Calculated properties

Task: estimate the rigid-ion Morse (force field) result for ordered Ba₀.₅Sr₀.₅ZrO₃ (space group I4/mmm, #139) (remark: doubtful).
Answer: energy relative to the Amm2 order 1.759 meV/atom